DFT results

According to r²SCAN, SrY3Te4 (space group R3m) has a ratio of the second-largest to the largest principal plasma energy of 1, a solar absorptance of a flat surface of 57 %, a visible light transmission (VLT) at 200 nm film thickness of 4 %, a Q_LSP (−ε′/ε″) at 555 nm of 0.00, a R at 555 nm of 11 % and a difference in reflectivity between polarization directions at a wavelength of 555 nm of 9 points.
According to r²SCAN, MgCu2Sn (space group Fm-3m) has a ratio of the second-largest to the largest principal plasma energy of 1, a solar absorptance of a flat surface of 31 %, a visible light transmission (VLT) at 10 nm film thickness of 8 %, a Q_LSP (−ε′/ε″) at 800 nm of 0.00, a R at 800 nm of 62 % and a difference in reflectivity between polarization directions at a wavelength of 800 nm of 0 points.